Calculated properties

compound & space group & case & functional & remark & result \\
\hline
a-InGaO (In:Ga = 1:1) & - & In atom (bonded to 5 O; to 4 O without the defect; 2.63 Å from the defect) at an O vacancy holding one H (charge -1; as H on metal; the missing O was bonded to 1 In and 2 Ga; nearest metals Ga at 2.0 Å, Ga at 2.2 Å, In at 2.3 Å, In at 2.8 Å and In at 3.5 Å) & r2SCAN meta-GGA & not checked against measurements; a learned potential made the glass; metals trap two of the electrons, and in HSE06 such forms are almost never as stable as charge +1; includes a lasting rearrangement of the glass; without the cell's charged background, about 0.2 eV higher per unit of positive charge; with the core hole its sign may differ & In 1s XPS binding energy shift (initial-state approximation) referenced to the mean of all In sites in the defect-free film 0.29 eV; change in the atom's initial-state In 1s binding energy on introducing the defect 0.23 eV \\
a free-standing (0001) film of 7 cation layers cut from wurtzite (P63mc) ZnO & - & 2×2 cell, with 2 × (OH⁻ added on the positive face and H⁺ added on the negative face), doped with 2 N for O and 1 O vacancy per 36 Å² cell, dopants in the outermost cation layer at the polarization's positive face & r2SCAN on r2SCAN+rVV10 geometries & the same calculation in r2SCAN+rVV10 missed its lab check; unsure, as the film's gap is nearly or fully closed in r2SCAN+rVV10 with the dopants in the middle & ΔE_seg referenced to the centre of the slab (negative favours segregation) -1.951 eV per N \\
ligand redistribution NbH3F2(g) + SiH4(g) → NbH4F(g) + SiH3F(g) & - & - & PW6B95-D3(BJ)//ωB97X-D3(BJ) & not checked against measurements & heat of reaction ΔH at 298 K 107.3 kJ/mol \\
the reaction CoCp(CO)2(g) + 12 N2O(g) → Co(s) + 7 CO2(g) + 5/2 H2(g) + 12 N2(g) & - & - & RPBE//rev-vdW-DF2 & this method missed its lab check, putting depositions too far uphill & electronic contribution to the reaction energy -29.39 eV; Gibbs free energy of reaction at 200 °C and 1 bar partial pressure of each gas -35.89 eV; Gibbs free energy of reaction at 300 °C and 1 bar partial pressure of each gas -37.05 eV; Gibbs free energy of reaction at 400 °C and 1 bar partial pressure of each gas -38.24 eV \\
SrTiO3(001) (tetragonal, TiO2-terminated), starting from the bare surface, with 0.8 O per square nanometre exchanged for 2 F apiece & - & lateral cell area of 1.21 nm² & r2SCAN+rVV10 & - & pre-modification mean Bader charge of surface Sr that becomes bonded to 1 added F 1.62 e; mean Bader charge of surface Sr bonded to 1 added F, after modification 1.63 e; ⟨d(Sr–O)⟩ of the intact back bonds before modification for surface Sr bonded to 1 of the added F atoms 2.697 Å; mean bond distance from surface Sr carrying 1 added F to its back-bonded O neighbours, intact bonds, after modification 2.699 Å \\
amorphous In-Ga-Zn oxide (In:Ga:Zn = 3:1:2) & - & O atom (bonded to 1 In, 1 Ga and 2 Zn; 2.99 Å from the defect) at an O vacancy (charge 0; the missing O was bonded to 1 In and 2 Zn; nearest metals Zn at 1.7 Å, Zn at 1.8 Å, In at 1.8 Å, In at 3.2 Å and Ga at 3.5 Å) & r2SCAN meta-GGA & such values missed their lab check; a learned potential made the glass; the sign means little, as η is near 1 & C_Q(¹⁷O) -2.27 MHz; quadrupole asymmetry parameter η 0.99 \\
β-Si3N4(0001) terminated with 6.0 NH2 and 6.0 NH groups per nm² & - & reaction N-SiH2(NEt2)* + NH2 → N-SiH(NH2)(NEt2)* + H (ligand's substitution by a radical; following N-H* + SiH2(NEt2)2 → N-SiH2(NEt2)* + HNEt2; the grafted Si is bonded to one NH of the surface), 1.50 nm² slab cell & HSE06-D3(BJ)//r2SCAN+rVV10 with a CCSD(T) cluster correction & not checked against measurements & reaction energy with both reactants and products at infinite separation -0.78 eV; ΔE_rxn from the separated reactants to the adsorbed products, prior to desorption -0.77 eV; energy cost of desorbing the gaseous product from the surface 0.00 eV \\
carbon (C) & Fd-3m, #227 & pair made of substitutional O and substitutional Sn, charge +1, spin 1/2, about Cs symmetry, nucleus: C with 4 C at 1.49 to 1.55 Å, 1.49 Å from the atom with the most spin, mean of 2 alike & PBEsol on HSE06 geometries & - & A_iso(¹³C) -17.2 MHz; ¹³C anisotropic hyperfine parameter b (A∥ = a + 2b) 2.15 MHz; Voronoi spin population of the atom 0.013 electrons \\
clean MgO(100) surface & - & ordered monolayer of the thiol C4H10S (R-SH → RS* + H*, R = butyl, H* on a surface anion), 3.25 molecules/nm², 2 per cell & rev-vdW-DF2 & this kind of calculation missed its lab check; protons moved, so the layer isn't quite the equation's product & ML thickness (top atom of uncoated substrate to top atom of film, leaving out H) 4.9 Å \\
Q³ α-cristobalite SiO2(101) surface (4.9 SiOH nm⁻²) & - & band of the Hf-Cl stretch of Cl bonded to Hf (the lower in wavenumber of 2 such; one mode per cell) at the reacting site after the step Si-O-H* + HfCl4 → Si-O-HfCl3* + HCl (earlier: SiCl4 binds at O-H and loses Cl as HCl, then H2O replaces the grafted group's Cl with OH, releasing HCl (three times)), lateral cell size 1.6 nm² & rev-vdW-DF2 & the product may have lower forms & mean length of the bonds involved in the stretch 2.401 Å \\
bcc Mo Σ7(321)[-111] symmetric tilt GB with Mg solute & - & 1.08 solute atoms/nm² & RPBE & the same calculation in r2SCAN missed its lab check & segregation energy at the most stable site, relative to the most stable site in bulk Mo (negative = bound) -0.51 eV \\
the reaction Ir(acac)(CO)2* → Ir(acac)(CO)* + CO* on Ir(111) precovered with 2.5 acac per nm² & - & 1.61 nm² cell, acac: acetylacetonate & rev-vdW-DF2 & this method missed its lab check on clean surfaces' barriers & reaction barrier measured from the adsorbed reactant 0.16 eV; transition-state energy relative to the gas-phase reactant -1.32 eV; transition-state destabilization relative to the clean surface, both energies referenced to the gas (positive = less stable) 1.25 eV \\
hexagonal gallium nitride & - & pair made of a Ca-for-Ga substitution and a Zn-for-Ga substitution, charge -1, spin 1/2, about Cs symmetry, nucleus: N with 2 Ga at 1.92 Å, 1 Zn at 2.03 Å and 1 Ca at 2.23 Å, with the most spin & HSE06 hybrid DFT & - & spin-up minus spin-down p occupation in the atom's PAW sphere 0.507 electrons \\
silicon carbide (SiC) & P63mc, #186 & carbon on the silicon sublattice at the Si core of a basal 90° Shockley partial, 4H polytype, Burgers vector 1/3⟨1-100⟩, line along ⟨11-20⟩, glide plane (0001), core structure: glide set, with the double-period reconstruction, one defect per 12.3 Å of line & dielectric-dependent r2SCAN hybrid on r2SCAN geometries & the same calculation in r2SCAN missed its lab check in Si & binding energy to the dislocation in charge state 0 (positive = attractive) 1.48 eV \\
Ga3AlP4 & P-43m, #215 & C-for-P substitution, ordered alloy & HSE06 hybrid DFT & - & C–Al nearest-neighbour bond length for charge -1 2.00 Å; off-center displacement of C (charge state -1) 0.03 Å \\
YAG (YAG) & - & Rh-for-Al substitution, Wyckoff 16a site, 6-fold coordinated by O, mean neighbour distance 1.92 Å & G0W0@r2SCAN + r2SCAN relaxation energies & less sure for a partly filled d or f shell; the host's gap may be too narrow; not converged with the cell's size; not checked against measurements & (0/1+) CTL above the VBM 2.48 eV; (1-/0) CTL above the VBM 5.61 eV \\
reactant complex of the gas-phase oxidative addition Ir(hfac)(CO)2 + N2H4 → Ir(hfac)(NH2)2(CO)2 & - & singlet; hfac: hexafluoroacetylacetonate & r2SCAN-D4//ωB97X-D3(BJ) & not checked against measurements & H(298 K) − ΣH(free reactants, 298 K) -34.7 kJ/mol \\
zinc-blende GaP & F-43m & Hf on Ga's site, net spin 0 μB at charge +1 and 1 μB at charge 0 & DD-r2SCAN & - & ΔQ (+1/0) 1.16 amu^½ Å; largest atom displacement on changing charge state, +1/0 0.03 Å \\
amorphous In-Ga-Zn-O (In:Ga:Zn = 1:4:1) & - & O vacancy holding one H (charge 0; as H on metal; the missing O was bonded to 1 In, 1 Ga and 1 Zn; nearest metals Zn at 2.3 Å, Ga at 2.4 Å, In at 2.6 Å, Ga at 2.9 Å and Zn at 3.1 Å) & r2SCAN meta-GGA & not checked against measurements; a learned potential made the glass; this form is never the stable one in HSE06 & standard deviation of the full EPR spectrum due to In, Ga and H hyperfine splittings 93.0 mT; rms EPR linewidth ΔB_rms (whole pattern, In, Ga and H hyperfine structure, top-contributing nucleus left out) 7.7 mT; participation ratio P of the spin distribution (~170-atom cell, whole cell = 1) 0.037 \\
initially bare rutile TiO2(110), after replacing 1.7 O per nm² by S & - & reaction O(surface) + 1/2 S2(g) → S(surface) + 1/2 O2(g), lateral cell area of 1.15 nm² & r2SCAN+rVV10 & not checked against measurements; sensitive to the slab's thickness & average reaction energy from zero to this coverage 2.35 eV \\
glassy TiSi2O6 & - & one He atom, lowest-energy solute site in one amorphous cell, centred 3.04 Å from the nearest atom of the solute-free host, minimum solute–host separation r(He–O) = 3.03 Å & PBE0-D3(BJ) on r2SCAN+rVV10 geometries & not checked against measurements; a learned potential made the glass & incorporation energy relative to the isolated gas species (negative if bound) -0.05 eV \\
hafnium–thallium neutral-atom pair in isolation & - & lowest-lying electronic state obtained & scalar-relativistic r2SCAN & - & HOMO level at 1.6 Å separation -3.71 eV; HOMO level at 1.8 Å separation -4.15 eV; HOMO level at 2 Å separation -4.09 eV; HOMO level at 2.2 Å separation -3.96 eV; HOMO level at 2.4 Å separation -3.87 eV; HOMO level at 2.6 Å separation -3.79 eV \\
interstitial Mn in amorphous HfO2 & - & EF = Eg/2 above the VBM & DD-PBE0 on r2SCAN geometries & not checked against measurements; a learned potential made the glass & energetically favored charge state 2 e \\
the gas-phase dissociative ionization e⁻ + Co(CO)2(NO)(SMe2) → Co(CO)2(SMe2)⁺ + NO + 2 e⁻ & - & - & ωB97M-V//ωB97X-D3(BJ) & not checked against measurements; spin-contaminated & thermochemical threshold at 0 K 7.55 eV \\